First-principles data

W (Pm-3n), dissolved Os by optB86b-vdW on r2SCAN geometries (remark: the same calculation in r2SCAN missed its lab check on differences between solutes) → equilibrium vacancy-mechanism diffusion activation energy Q, measured from its lowest-energy site 6.76 eV